r2SCAN predicts that hexagonal ZrPo [P6_3/mmc] (+1.5% axial strain in the [1-100] direction) (remark: doubtful) has an average electron speed at the Fermi level of 3.472 10⁵ m/s.